DFT results

compound, symmetry, method, result, measured
TlTa4Sb11O32, P1, r2SCAN meta-GGA, density 7.18 g/cm³; energy above competing phases 36 meV/atom; cohesive energy 5.07 eV/atom, -
CdCrO₄, Pmn2₁, r²SCAN+U, density 4.69 g/cm³, CdCrO4 (phase not stated): density 4.5 g/cm³
GaVO₄, P3₁21, r2SCAN meta-GGA, density 3.30 g/cm³; energy above competing phases 20 meV/atom; cohesive energy 5.46 eV/atom, -
KCuSc₂Se₄, Cmcm, r2SCAN meta-GGA, density 4.58 g/cm³; energy above competing phases 12 meV/atom; cohesive energy 4.44 eV/atom, -
MgAl₆O₁₀, Cm, r2SCAN meta-GGA, density 3.63 g/cm³; energy above competing phases 38 meV/atom; cohesive energy 6.29 eV/atom, -
NaRuO₃, P3̄1c, r2SCAN meta-GGA, density 4.63 g/cm³; energy above competing phases 7 meV/atom; cohesive energy 4.58 eV/atom, -
Gd₃NTe₃, Pnma, r2SCAN meta-GGA, density 7.23 g/cm³; energy above competing phases 31 meV/atom; cohesive energy 5.08 eV/atom, -
BiAlS₃, Ama2, r²SCAN+rVV10, density 4.30 g/cm³; energy above competing phases 51 meV/atom; cohesive energy 3.90 eV/atom, -
arsenopyrite-type RuSbTe, -, r²SCAN+rVV10, density 8.80 g/cm³; energy above competing phases 16 meV/atom; cohesive energy 4.37 eV/atom, "density 8.87 g/cm³ (arsenopyrite type, 298 K, X-ray density)"
KLiPt₄Al₈, R3̄m, r2SCAN meta-GGA, density 6.73 g/cm³; energy above competing phases 43 meV/atom; cohesive energy 4.69 eV/atom; states at Fermi level 0.34 per eV per atom, -
NaLiZn₂Ga₂Si₆S₆, C2/m, r²SCAN+rVV10, density 2.97 g/cm³; energy above competing phases 46 meV/atom; cohesive energy 3.99 eV/atom, -
Ga₄Sb₃Se₄, P312, r²SCAN+D4, density 4.89 g/cm³; energy above competing phases 47 meV/atom, -
1T-NbTe2, P-3m1, r²SCAN+D4, density 6.98 g/cm³; energy above competing phases 31 meV/atom; states at Fermi level 0.56 per eV per atom, NbTe2 (hexagonal): density 7.62 g/cm³
6H-BaGeO3, P63/mmc, r2SCAN meta-GGA, density 6.90 g/cm³; energy above competing phases 120 meV/atom; cohesive energy 5.27 eV/atom, BaGeO3 (hexagonal): density 4.73 g/cm³
La12CoNi9Ir2Al12, P31m, r²SCAN+rVV10, density 6.86 g/cm³; energy above competing phases 51 meV/atom; cohesive energy 4.97 eV/atom; states at Fermi level 0.57 per eV per atom, -
InSbO₂F₄, P2₁/c, r²SCAN+rVV10, density 5.65 g/cm³; energy above competing phases 33 meV/atom; cohesive energy 4.12 eV/atom, -
SrB4O7, Pmn21, r2SCAN meta-GGA, density 4.01 g/cm³; energy above competing phases -24 meV/atom; cohesive energy 6.69 eV/atom, density 4 g/cm³
Ti₂MoReRh₂C₃, R3m, r2SCAN meta-GGA, density 9.87 g/cm³; energy above competing phases 92 meV/atom; cohesive energy 6.74 eV/atom; states at Fermi level 0.45 per eV per atom, -
MoSn₁₅Ge₁₆Si₃₁As, P1, r2SCAN meta-GGA, density 4.30 g/cm³; energy above competing phases 162 meV/atom; cohesive energy 3.99 eV/atom, -
Mn2AlB, P-6m2, r2SCAN meta-GGA, density 5.20 g/cm³; cohesive energy 4.16 eV/atom; states at Fermi level 0.232 per eV per atom, -
CoO, R3̄m, r2SCAN meta-GGA, density 6.37 g/cm³; cohesive energy 4.80 eV/atom; states at Fermi level 0.083 per eV per atom, "CoO (Fm-3m): density 6.44 g/cm³ (single crystal, 298 K), cohesive energy 911.8 kJ/mol (298 K)"
Ti₇In₂B₁₂, Fmm2, DFT (PBEsol), density 5.48 g/cm³; energy above competing phases 24 meV/atom; states at Fermi level 0.21 per eV per atom, -
Cs2Pt(TeO3)Cl2, P-1, r²SCAN+rVV10, density 5.28 g/cm³; energy above competing phases 146 meV/atom; cohesive energy 3.76 eV/atom, -
Mn₁₁NiP₂₃N, P1, r2SCAN meta-GGA, density 4.73 g/cm³; cohesive energy 3.78 eV/atom, -